Formula  Space group  System  Method  Remark  Activation energy for oxygen migration by the vacancy mechanism along the most favourable path, calculated with HSE06 [eV]
rhombohedral FeGaLa₂O₆  No. 155  ion: O, by: vacancy, directions: 1  HSE06 (on a learned potential's structures, which DFT didn't relax again where its forces were small, with any size correction from that potential's own relaxations, and in HSE06's lattice)  here with no correction for the supercell's size  0.33
Li5TaO5  C2/m  -  a search for hops corrected in HSE06 (with a learned potential, which alone relaxed some or all structures)  here with no correction for the supercell's size  1.02
monoclinic MoO₆Te  No. 4  ion: O, by: vacancy, directions: 1  a search for hops corrected in HSE06 (with a learned potential, which alone relaxed some or all structures)  here with no correction for the supercell's size  0.54
rhombohedral AlCrO₃  No. 155  -  HSE06 (on a learned potential's structures, which DFT didn't relax again where its forces were small, with any size correction from that potential's own relaxations, and in HSE06's lattice)  here with no correction for the supercell's size  1.76
hexagonal yttrium orthoferrite  No. 185  ion: O, by: vacancy, directions: 1  a search for hops corrected in HSE06 (with a learned potential, which alone relaxed some or all structures)  here with no correction for the supercell's size  0.92
ilmenite cobalt titanate  -  -  a search for hops corrected in HSE06 (with a learned potential, which alone relaxed some or all structures)  -  0.82
hexagonal AlBa₂InO₅  No. 194  -  HSE06 (on a learned potential's structures, which DFT didn't relax again where its forces were small, with any size correction from that potential's own relaxations, and in HSE06's lattice)  -  0.51
rhombohedral scandium aluminate  No. 161  ion: O, by: vacancy, directions: 1  HSE06 (on a learned potential's structures, which DFT didn't relax again where its forces were small, with any size correction from that potential's own relaxations, and in HSE06's lattice)  -  0.55
trigonal MgNiO₃Zn  No. 156  ion: O, by: vacancy, directions: 1  HSE06 (on a learned potential's structures, which DFT didn't relax again where its forces were small, with any size correction from that potential's own relaxations, and in HSE06's lattice)  here with no correction for the supercell's size  1.85
monoclinic BiCaNiO₆Ta  No. 7  ion: O, by: vacancy, directions: 1  HSE06 (on a learned potential's structures, which DFT didn't relax again where its forces were small, with any size correction from that potential's own relaxations, and in HSE06's lattice)  -  1.09
rhombohedral MgNiO₆Ti₂  No. 146  -  a search for hops corrected in HSE06 (with a learned potential, which alone relaxed some or all structures)  here with no correction for the supercell's size  0.98
cubic molybdenum trioxide  No. 197  ion: O, by: vacancy, directions: 1  HSE06 (on a learned potential's structures, which DFT didn't relax again where its forces were small, with any size correction from that potential's own relaxations, and in HSE06's lattice)  -  0.13